With DD-r²SCAN, we obtain for the Co_{Hf} defect in monoclinic HfO2 (spin magnetic moments of 2 and 3 μB in charge states +1 and 0, respectively, metastable in charge state 0) (remark: the same atoms are lower as another defect; the spin is unsure; a lower electronic state was found) an offset ΔQ of the potential energy curve minima for charge states +1 and 0 of 2.19 amu^½ Å and a peak atomic displacement for the +1/0 charge-state pair of 0.22 angstrom.

Calculations on Ir on Si's site in α-quartz SiO2 (P3221) (net spin 2 μB at charge -1 and 1 μB at charge -2) with DFT-r2SCAN yield an offset ΔQ of the potential energy curve minima for charge states -1 and -2 of 3.41 amu^½ Å and a peak atomic displacement for the -1/-2 charge-state pair of 0.45 angstrom.

Calculations on the Sb_{Si} defect in β-Si3N4 (spin magnetic moments of 1 and 0 μB in charge states -2 and -3, respectively) with DFT-r2SCAN (remark: it has rearranged away from the named sites) yield an offset ΔQ of the potential energy curve minima for charge states -2 and -3 of 4.37 amu^½ Å and a peak atomic displacement for the -2/-3 charge-state pair of 0.73 angstrom.

With DFT-r2SCAN, we obtain for a nearest-neighbor C_{Si}–Vac_{Si} pair in Si (spin magnetic moments of 0 and 1 μB in charge states 0 and -1, respectively) (remark: the spin is unsure; may be a broken-symmetry spin state) an offset ΔQ of the potential energy curve minima for charge states 0 and -1 of 0.80 amu^½ Å and a peak atomic displacement for the 0/-1 charge-state pair of 0.07 angstrom.

With DFT-r2SCAN, we obtain for the Vac_{Si} defect in zircon-type HfSiO4 (spin magnetic moments of 1 and 2 μB in charge states -1 and -2, respectively, metastable in charge state -1) (remark: may be a broken-symmetry spin state; one charge is never the lowest (negative U); the spin is unsure) an offset ΔQ of the potential energy curve minima for charge states -1 and -2 of 3.55 amu^½ Å and a peak atomic displacement for the -1/-2 charge-state pair of 0.18 angstrom.

Calculations on the Re_{Ga} defect in GaN (spin magnetic moments of 2 and 1 μB in charge states +2 and +1, respectively) with HISS yield an offset ΔQ of the potential energy curve minima for charge states +2 and +1 of 1.96 amu^½ Å and a peak atomic displacement for the +2/+1 charge-state pair of 0.11 angstrom.

With HISS, we obtain for the B_{i} defect in zincblende SiGe (F-43m, cubic) (chemically ordered alloy, total spin moment of 0 μ_B in the +1 charge state and 1 μ_B in the 0 charge state, with the 0 state in a metastable geometry) (remark: one charge is never the lowest (negative U)) an offset ΔQ of the potential energy curve minima for charge states +1 and 0 of 9.53 amu^½ Å and a peak atomic displacement for the +1/0 charge-state pair of 1.10 angstrom.

Calculations on a nearest-neighbor Al_{Zn}–Vac_{O} pair in monoclinic InGaZnO4 (P2/m, monoclinic) (cation-ordered model, O sublattice site surrounded by 3 In + 1 Zn at 2.12 Å on average, spin moment 1 μB at charge +2 and 0 μB at charge +1, higher-energy local minimum at charge +1) with DD-r²SCAN (remark: one charge is never the lowest (negative U); the pair isn't bound at some charges) yield an offset ΔQ of the potential energy curve minima for charge states +2 and +1 of 3.54 amu^½ Å and a peak atomic displacement for the +2/+1 charge-state pair of 0.19 angstrom.

With HISS, we obtain for the Rh_{i} defect in 4H-SiC (spin magnetic moments of 1 and 2 μB in charge states +2 and +1, respectively) (remark: the spin is unsure) an offset ΔQ of the potential energy curve minima for charge states +2 and +1 of 1.19 amu^½ Å and a peak atomic displacement for the +2/+1 charge-state pair of 0.08 angstrom.

With DFT-HSE06, we obtain for a Si vacancy near the interface of SiO2 on Si(110) (1.0 Å into the Si from interface 1, at a site bonded to 1 O + 3 Si) (remark: one site in one model; includes a wider rearrangement of the stack; this method missed its lab check; includes rebonding) a total mass-weighted displacement, +1/0 of 19.4 amu^½ Å.

With DFT-HSE06, we obtain for a nearest-neighbor Vac_{Ge}–F_{i} pair in Ge (spin magnetic moments of 0 and 1 μB in charge states +1 and 0, respectively) an offset ΔQ of the potential energy curve minima for charge states +1 and 0 of 4.27 amu^½ Å and a peak atomic displacement for the +1/0 charge-state pair of 0.42 angstrom.

With HISS, we obtain for the Ru_{i} defect in alpha-Al2O3 (spin magnetic moments of 1 and 0 μB in charge states +3 and +2, respectively, metastable in charge state +3) an offset ΔQ of the potential energy curve minima for charge states +3 and +2 of 0.99 amu^½ Å and a peak atomic displacement for the +3/+2 charge-state pair of 0.08 angstrom.

With DFT-HSE06, we obtain for interstitial hydrogen near the HfO2/Si(001) heterointerface (0.3 Å into the Si from interface 1, the upper (001) face of Si against HfO2, bonded to 1 O at charge +1, bonded to 2 Hf at charge -1) (remark: one site in one model; one charge is only metastable; a lower state of another sort isn't counted; its depth differs with its charge; this method missed its lab check; includes rebonding) a total mass-weighted displacement, 0/-1 of 9.7 amu^½ Å.

With DFT-HSE06, we obtain for an O vacancy near the interface of monoclinic ZrO2(001) on amorphous SiO2 (4.9 Å into the amorphous SiO2 from interface 1, at a site bonded to 2 Si) (remark: one site in one model; this method missed its lab check; includes rebonding) a total mass-weighted displacement, +2/0 of 13.5 amu^½ Å.

With HISS, we obtain for the Cu_{In} defect in bixbyite In2O3 (Ia-3, cubic) (In site in a shell of 6 O, mean radius 2.18 Å, charge states +1 and 0 with net moments of 3 μB and 2 μB respectively) (remark: the spin is unsure) an offset ΔQ of the potential energy curve minima for charge states +1 and 0 of 3.25 amu^½ Å and a peak atomic displacement for the +1/0 charge-state pair of 0.27 angstrom.